| formula | space group | theory | result |
|---|---|---|---|
| LiTl2Np3O12 | R-3m | r²SCAN | field gradient Vzz (Li) 0.029 ×10²¹ V/m²; field gradient's asymmetry (Li) 0.00; quadrupole coupling size (Li) 0.028 MHz; highest NQR line (Li) 0.014 MHz; field gradient Vzz (Tl) 2.66 ×10²¹ V/m²; field gradient's asymmetry (Tl) 0.00 |
| Au4InSn2Bi | No. 139 | r²SCAN | field gradient Vzz (In) -6.91 ×10²¹ V/m²; field gradient's asymmetry (In) 0.00; quadrupole coupling size (In) 129 MHz; highest NQR line (In) 21.5 MHz; field gradient Vzz (Sn) -2.35 ×10²¹ V/m²; field gradient's asymmetry (Sn) 0.00 |